Simulation summary

PET-MAD-S 1.6+D3(BJ) (machine-learned potential) gives AgSbS in C2/m (at 3 GPa) a cell volume per atom of 21.9 Å³/atom.

HISS predicts that LiSn in P2/m has a N(E) within ~0.4 eV of E_F of 0.235 states/eV per atom.

HISS predicts that inverse Heusler Mn2RuSn in F-43m (-1% biaxial strain in the (111) plane) has a cell volume per atom of 15.8 Å³/atom.

HSE06+D3(BJ) predicts that Sb4S3SeTe2 in R3m has a cell volume per atom of 25.6 Å³/atom.

SevenNet-0 (machine-learned potential) predicts that Ta2NbCN2 in Imm2 has a VRH shear modulus G of 81.16 GPa, a polycrystalline Young's modulus (Hill) of 220.1 GPa, a Poisson's ratio from the Hill-averaged bulk and shear moduli of 0.356, a polycrystalline longitudinal sound velocity of 5.606 km/s, a v_t (polycrystal) of 2.649 km/s and a θ_D from the mean sound velocity of 389.4 K.

PET-OMat-S+D3(BJ) (machine-learned potential) gives Cu2Ga2STe3 in C2 (+1.8% shear strain between [100] and [010]) a minimum optical phonon frequency ω_min at the Γ point (imaginary modes negative) of 52.09 cm-1.

LDA gives half-Heusler YPdSb a ΔH_f of -1.18 eV/atom.

WC predicts that BaAlCu2 in R3m has a ΔH_f of -0.14 eV/atom.

PBEsol+D3(BJ) gives Ba2C3 in Pnnm a cell volume per atom of 21.9 Å³/atom.

PBEsol predicts that Pb4SSe2Te in Cmmm has a ΔH_f of -0.49 eV/atom.

LDA gives KAgF6 in R-3m a ΔH_f of -1.54 eV/atom.

r2SCAN predicts that SrLaAgGe in F-43m has a dimensionless electron–phonon coupling λ_el-ph of 0.114 and an electronic mean free path at T = 300 K of 25.63 nm.

HSE12s gives BaAg2SiSe2Te2 in C2 (remark: doubtful) a v_t (polycrystal) of 1.511 km/s and a θ_D from the mean sound velocity of 163.4 K.

r2SCAN predicts that RaMgPH in P3m1 (-0.5% biaxial strain in the (0001) plane) has a calculated E_gap of 2.39 eV.

HSE06 gives Ag2HgGeS4 in I-42m (remark: without LO-TO splitting) a top zone-centre optical mode of 381 cm-1.

PBEsol gives LiAlC in F-43m an elastic stiffness constant C44 of 118.4 GPa, a Poisson's ratio from the Hill-averaged bulk and shear moduli of 0.115, a polycrystalline longitudinal sound velocity of 11.06 km/s, a v_t (polycrystal) of 7.297 km/s and a θ_D from the mean sound velocity of 1113 K.

PBEsol predicts that KNaCdSe2 in I-4m2 has a ΔH_f of -0.88 eV/atom.

r2SCAN predicts that TiRh2Sn in I4/mmm has a cell volume per atom of 15.5 Å³/atom.

PBEsol gives Li2CdTi6C3 in Cm a mixing enthalpy with respect to R3m LiTi2C and R3m CdTi2C of -25.79 meV/atom, a Poisson's ratio from the Hill-averaged bulk and shear moduli of 0.365, a polycrystalline longitudinal sound velocity of 5.383 km/s, a v_t (polycrystal) of 2.482 km/s and a θ_D from the mean sound velocity of 341.0 K.

LAK gives Mg2PbSiAs4 in I-4 a cell volume per atom of 27.1 Å³/atom.

r2SCAN predicts that CaWF6 in P312 has a ΔH_f of -3.05 eV/atom.

PET-OMAD-S (machine-learned potential) predicts that Ti3Ta2NbC6 in P-3m1 has a minimum optical phonon frequency ω_min at the Γ point (imaginary modes negative) of 78.84 cm-1.

PET-OMat-S (machine-learned potential) predicts that La2NiZn in Amm2 (at 1.5 GPa) (remark: without LO-TO splitting) has a top zone-centre optical mode of 175 cm-1.

MS-PBEl predicts that TiSiC2 in P63mc has a hole conductivity effective mass (directional harmonic mean) of 0.667 m₀.

WC gives C15 NbCr2 in Fd-3m (+2.4% uniaxial strain along [110], other dimensions held) a N(E) within ~0.2 eV of E_F of 1.185 states/eV per atom.

r2SCAN+D3(BJ) gives ZrNb2ReS8 in P3m1 (remark: doubtful: two programs disagree under rVV10) a N(E) within ~0.4 eV of E_F of 0.432 states/eV per atom.

PBEsol predicts that La4P3Se in I4/mmm (remark: without LO-TO splitting) has a top zone-centre optical mode of 259 cm-1.

AM05 predicts that PdPtAu2Cu2In2 in C222 has a N(E) within ~0.4 eV of E_F of 0.327 states/eV per atom.

G0W0+BSE gives alpha-quartz GeO2 in P3121 an E_B of the lowest-lying direct exciton of 0.751 eV, an energy of the lowest optically active exciton of 5.818 eV and a n_BSE(589 nm) of 1.754. Measurements on it find a refractive index of 1.708 (crystalline, 4-coordinated Ge, at 589 nm, mean over crystal directions if anisotropic).

PBEsol gives Ti3W3Ge2Si in P-62m a cell volume per atom of 15.2 Å³/atom.

HSE06 predicts that In6NP4As in R3 has a cell volume per atom of 24.0 Å³/atom.

MACE-MPA-0 (machine-learned potential) predicts that CaSeO4 in I-4 (remark: doubtful: it relaxed to a cell whose proportions differ from the given one's by over 8%) has a ΔH_f of -1.69 eV/atom. Experimentally, CaSeO4 (phase not stated) has a formation enthalpy of -265.25 kcal/mol (298 K).